ωB97M-V//ωB97X-D3(BJ) gives the gas-phase ion-pair formation e⁻ + Ru(allyl)Cl(CO) → RuCl(CO)⁻ + allyl⁺ + e⁻ (remark: not checked against measurements) a thermodynamic threshold (T = 0 K) of 8.75 eV.

PBE0-D3(BJ)//ωB97X-D3(BJ) predicts that the gas-phase ion-pair formation e⁻ + Hf(MeCp)2Me(OMe) → Hf(MeCp)Me(OMe)⁺ + MeCp⁻ + e⁻ (remark: not checked against measurements) has a thermodynamic threshold (T = 0 K) of 8.09 eV.

ωB97M-V//ωB97X-D3(BJ) predicts that the gas-phase dissociative ionization e⁻ + Ir(CO)(PMe3) → Ir(CO) + PMe3⁺ + 2 e⁻ (remark: not checked against measurements) has a thermodynamic threshold (T = 0 K) of 10.09 eV.

ωB97M-V//ωB97X-D3(BJ) predicts that the gas-phase dissociative electron attachment e⁻ + HfCl3(OPh) → HfCl3⁻ + OPh (remark: not checked against measurements) has a thermodynamic threshold (T = 0 K) of 3.25 eV.

ωB97M-V//ωB97X-D3(BJ) gives the ionizing collision of an electron with a free BCl₂(OH₂) molecule producing BCl(OH₂) + Cl⁺ + 2e (remark: not checked against measurements; a ligand is only loosely held, with no true bond) a thermodynamic threshold (T = 0 K) of 16.59 eV.

PBE0-D3(BJ)//ωB97X-D3(BJ) gives the gas-phase dissociative ionization e⁻ + PH2(OtBu) → PH2 + OtBu⁺ (rearranged) + 2 e⁻ (remark: not checked against measurements) a thermodynamic threshold (T = 0 K) of 9.09 eV.

B2GP-PLYP-D3(BJ)//ωB97X-D3(BJ) predicts that the gas-phase dissociative ionization e⁻ + GaH(AsH3) → Ga(AsH3) + H⁺ + 2 e⁻ (remark: not checked against measurements) has a thermodynamic threshold (T = 0 K) of 16.31 eV.

CCSD(T)//ωB97X-D3(BJ) gives dissociative electron attachment to gas-phase NbOCl yielding NbCl⁻ + O (remark: not checked against measurements; some of this molecule's thresholds have a large triples correction; a ground state's spin is unsure) a thermodynamic threshold (T = 0 K) of 6.60 eV.

B2GP-PLYP-D3(BJ)//ωB97X-D3(BJ) predicts that the gas-phase dissociative ionization e⁻ + MeN=CH2 → H2CN⁺ (rearranged) + CH3 + 2 e⁻ (parent molecule: N-methylmethanimine) (remark: this method's mean absolute error is over its lab check's limit) has a thermodynamic threshold (T = 0 K) of 10.34 eV.

B2GP-PLYP-D3(BJ)//ωB97X-D3(BJ) gives the gas-phase dissociative electron attachment e⁻ + Zr(MeCp)Me(OMe) → Zr(MeCp)(OMe)⁻ + CH3 (remark: not checked against measurements; a ground state's spin is unsure; spin-contaminated) a thermodynamic threshold (T = 0 K) of 2.77 eV.

r²SCAN-D4//ωB97X-D3(BJ) predicts that the gas-phase dissociative electron attachment e⁻ + MoO(NH2) → MoO⁻ + NH2 (remark: not checked against measurements; a ground state's spin is unsure) has a thermodynamic threshold (T = 0 K) of 3.01 eV.

B2GP-PLYP-D3(BJ)//ωB97X-D3(BJ) gives the ionizing collision of an electron with a free N₂H molecule producing NH + N⁺ + 2e (parent molecule: diazenyl radical) (remark: not checked against measurements; the neutral has a lower form) a thermodynamic threshold (T = 0 K) of 20.36 eV.